DFT results

Zr6CN5 (P-3m1) was studied in LDA, where its formation energy from the elements equals -1.99 eV atom⁻¹.
Within PBEsol, In4Ga2N3As3 (P3m1) is found to have a formation energy from the elements of 0.05 eV atom⁻¹.
hexagonal Nb4ZnC2P (P-6m2) was studied in HSE06, where its formation energy from the elements equals -0.74 eV atom⁻¹.
Within r2SCAN+rVV10, tetragonal RhIn2 (I4/mcm) is found to have a formation energy from the elements of -0.41 eV atom⁻¹.